compound; space group; case; lab value; theory; remark; result
Cu2CaP2; I4/mmm, no. 139; As_P, 1 out of 18; -; HSE06; -; density of states N(E) averaged over approximately EF ± 0.4 eV 0.156 states/eV per atom
rock-salt MgSe; Fm-3m; Si substituting for Se, 1 in 27; -; r2SCAN; doubtful; substitution energy E_sub 5.34 eV
InAl3Cd2O8; R-3m, no. 166; -; -; WC; doubtful: it includes the strain energy of another functional's geometry; ΔE_mix vs. Fd-3m CdIn2O4 and Fd-3m CdAl2O4 18.02 meV/atom
CuPd2Pt; Cmcm, no. 63; (001) surface plane, film thickness 9.6 Å; -; r2SCAN; doubtful; density of states N(E) averaged over approximately EF ± 0.2 eV 1.367 states/eV per atom
Cu2Te2O5Cl2; P-4; -; -; TPSSh; "not the ground state; doubtful"; theoretical maximum gap around the Fermi energy 1.970 eV
In3Ga4Sb7; P1; neutral Sb vacancy (site 3 of 7), 28-atom cell; -; HSE06; -; theoretical energy of the lowest unoccupied state relative to the highest occupied state 0.000 eV
β-Mg2Si; -; -; band gap 0.77 eV (cubic); HSEsol; -; theoretical energy band gap 0.51 eV
Hf6VAs2; P31m; Ta substituting for Hf (12-fold site), 1 in 18; -; PBEsol; -; substitution energy E_sub 0.18 eV
Sn2Pb3MgSe6; P3m1, no. 156; -; -; PET-OMAD-S (machine-learned potential); -; incompressibility 51 GPa
Zn3CdS2Se2; P-4m2, no. 115; N_S, 1 out of 8; -; HSE06; -; "theoretical maximum gap around the Fermi energy 2.089 eV; theoretical energy of the lowest unoccupied state relative to the highest occupied state 0.000 eV"
Sc6SeS5; C2/m, no. 12; O_S (site 2 of 3), 1 out of 20; -; r2SCAN; -; density of states N(E) averaged over approximately EF ± 0.4 eV 0.522 states/eV per atom
NiHfSc; Pnma, no. 62; (001) surface plane, film thickness 15.3 Å; -; r2SCAN; -; theoretical energy band gap 0.00 eV
MgGeN2; P21/c; -; -; LDA; doubtful: it includes the strain energy of another functional's geometry; formation energy -0.81 eV atom⁻¹
BiIn2Ti5; I4/mmm, no. 139; -; -; HSE06; doubtful: it includes the strain energy of another functional's geometry; formation energy -0.20 eV atom⁻¹
Pt4Hf2Se8TeS3; P1, no. 1; -; -; rev-vdW-DF2; -; formation energy -0.66 eV atom⁻¹
GdO2; C2/m, no. 12; (010) surface plane, film thickness 7.8 Å; -; HSE06; doubtful: it includes the strain energy of another functional's geometry; specific surface energy 1.22 J m⁻²
CuCo3; P4/mmm, no. 123; neutral Vac_Cu, supercell of 32 atoms; -; r2SCAN; -; "density of states N(E) averaged over approximately EF ± 0.4 eV 0.734 states/eV per atom; DOS spin polarization near EF -65.01 %; total magnetization of the cell 43.74 μ_B; highest spin magnetic moment among all atomic sites 1.951 μ_B"
InAuMg; F-43m, no. 216; (110) surface plane, film thickness 6.8 Å; -; MACE-MPA-0 (machine-learned potential); -; specific surface energy 0.61 J m⁻²
CuCa2N2; I4/mmm, no. 139; neutral Ca_i, supercell of 25 atoms; -; v2-sregTM; doubtful: the average over energy may be far from the value at the Fermi level itself, and can even change the other way; density of states N(E) averaged over approximately EF ± 0.4 eV 0.568 states/eV per atom
Hg3CdSeTe3; R3m, no. 160; Sb_Se, 1 out of 4; -; r2SCAN; -; theoretical energy of the lowest unoccupied state relative to the highest occupied state 0.000 eV
CuInGe2O6; R3; Cd substituting for Cu, 1 in 4; -; r2SCAN; -; substitution energy E_sub -0.74 eV
InAgSe2; R-3m, no. 166; Bi_Se, dopant: Bi, 3.85%; -; HSE06; -; density of states N(E) averaged over approximately EF ± 0.4 eV 0.210 states/eV per atom
Al2InAs3; Cc, no. 9; -; -; HISS; -; "theoretical maximum gap around the Fermi energy 2.394 eV; theoretical energy of the lowest unoccupied state relative to the highest occupied state 2.394 eV"
TiFePt2; P4/mmm; Ni substituting for Fe, 1 in 8; -; r2SCAN; doubtful; substitution energy E_sub -0.05 eV
CrW4NbTiTa; Cm, no. 8; -; -; HSE06; -; theoretical energy band gap 0.00 eV
MgZrRh; Pnma; Ir substituting for Rh, 1 in 8; -; HSE06; -; substitution energy E_sub -0.19 eV
Al2Rh6B; Fm-3m, no. 225; (111) surface plane, film thickness 4.5 Å; -; optB88-vdW; doubtful: it includes the strain energy of another functional's geometry; specific surface energy 2.15 J m⁻²
SnZn4Si3P8; C2, no. 5; -; -; r2SCAN; -; "hole effective mass (harmonic mean over directions) 0.334 m_e; ΔE_mix vs. I-42d ZnSnP2 and I-42d ZnSiP2 14.78 meV/atom"
Gd2S3-type Sc2O3; Pnma; (100) surface, 11.2 Å film; -; r2SCAN+rVV10; -; specific surface energy 1.03 J m⁻²
TiHfSe3Te; P21/m, no. 11; Bi_Ti, 1 out of 4; -; optB86b-vdW; doubtful: the average over energy may be far from the value at the Fermi level itself, and can even change the other way; density of states N(E) averaged over approximately EF ± 0.4 eV 0.324 states/eV per atom
Al5Ni4Ru; P4/m, no. 83; -; -; HSE06; -; theoretical energy band gap 0.00 eV
Zn2AgLa; Fm-3m, no. 225; Al_Zn, 1 out of 16; -; r2SCAN; -; substitution energy E_sub 0.04 eV